First-principles data

crystal, symmetry, system, theory, remark, result
Ta4Mo5, I4/mmm, "Hf substituting for Ta, 1 in 12", DFT (PBEsol), -, substitution energy 0.42 eV
YZrN2, No. 166, -, DFT-LDA, -, "near-Fermi-level density of states (DOS, window half-width ≈ 0.2 eV) 0.237 states/eV per atom; mean Fermi speed 8.316 10⁵ m/s"
famatinite-type Cu3SbSe4, -, "silver substitutional on copper (site 1 of 2), substituted fraction x = 1/12", PET-OMat-S (machine-learned potential), -, substitution energy 0.22 eV
Sc2Hf3N4, No. 164, -, PET-OMAD-S (machine-learned potential), without LO-TO splitting, highest optical phonon frequency at Γ 570 cm^-1
Rh3Co3Al2, No. 6, -, HSE06 hybrid DFT, -, magnetization M 0.83 μB/atom
SnAl2O4, No. 40, "neutral tin-on-aluminum antisite, 42 atoms per supercell, pure elements as reference", r2SCAN meta-GGA, -, ΔE_f 5.88 eV
yttrium monosilicide, No. 63, -, r2SCAN meta-GGA, -, ΔH_f -0.89 eV atom⁻¹
MoPt9In2, No. 123, "neutral missing platinum atom (site 3 of 4), calculated in a cell of 24 atoms", TPSS, -, "near-Fermi-level density of states (DOS, window half-width ≈ 0.4 eV) 0.641 states/eV per atom"
Na2LaSbTe2S2, P2/m, -, DFT-LDA, -, ΔH_f -1.10 eV atom⁻¹
Sc2Mn3Zn2Cd2, No. 42, -, r2SCAN meta-GGA, doubtful, mixing enthalpy with respect to Fmmm Sc2Mn3Zn4 and Fmmm Sc2Mn3Cd4 121.2 meV/atom
ZrPd2O6, No. 162, -, HSE06 hybrid DFT, -, ΔH_f -1.33 eV atom⁻¹
TbCuSb2, P4/nmm, "(100) surface, 4.3 Å film", PBEsol+SOC, -, magnetization M 1.41 μB/atom
calcium tungsten oxide, No. 13, -, r2SCAN meta-GGA, -, lattice constant a 5.162 Å; b-axis length 5.718 Å; c-axis length 5.187 Å
KCaBrI2, P21/m, "(010) surface, 9.2 Å film", SCAN+rVV10, -, calculated energy gap 4.36 eV
Ra2ScWO6, No. 225, "niobium substitutional on tungsten, substituted fraction x = 1/4", DFT (PBEsol), -, substitution energy -2.26 eV
VIrCuGa, -, "(110)-oriented film, roughly 10 Å in thickness, outermost Cu sites occupied by Au", DFT (PBEsol), -, ⟨d_NN⟩ 2.491 Å; height difference Δz between the highest and lowest atoms 9.712 Å; nearest-neighbour separation between a substitutional atom and the host film 2.647 Å